Computed values

compound & system & method & remark & result \\
\hline
substitutional Y on the Hf site in the TiN(001)/m-HfO2(010)/TiN(001) MIM stack, O-rich by 3.7 per nm² & 2.8 Å off the electrode's outermost plane at interface 1, site: 6 O, 9.4×10¹³ per cm² & LAK & one site in one model; not checked against measurements & defect formation energy with EF at the electrode Fermi level, relative to bulk hcp Y and hcp Hf -0.28 eV \\
Mg in place of Hf in a stack of (010) monoclinic HfO2 between (110) Mo electrodes & distance to the outermost electrode plane 2.8 Å, interface 1, neighbours: 1 Mo, 5 O, sheet density 9.4×10¹³ cm⁻² & LAK & one site in one model; includes another atom's leaving its site; not checked against measurements & defect formation energy with EF at the electrode Fermi level, relative to bulk hcp Mg and hcp Hf 1.28 eV \\
Ru on Hf's site in a stack of amorphous HfO2 between Ru(0001) electrodes & 7-fold O-coordinated site in a-HfO2, 8.5 Å from the electrode's outermost plane at interface 1, 10.5×10¹³ cm⁻² & LAK & one site in one model; includes a wider rearrangement of the stack; far spins add noise; not checked against measurements & defect formation energy with EF at the electrode Fermi level, relative to bulk hcp Ru and hcp Hf 7.40 eV \\
chlorine on the nitrogen site in an amorphous HfO2/amorphous SiO2 stack between TiN(001) electrodes with 1.7 excess oxygen atoms per nm² & in the electrode's outer plane at interface 1 (with the amorphous HfO2), at a site bonded to 5 Ti, 8.6×10¹³ per cm² & DFT-r2SCAN & one site in one model; not checked against measurements & formation energy at the metal gate Fermi level, chemical potentials from Cl2 and N2 molecules 2.01 eV \\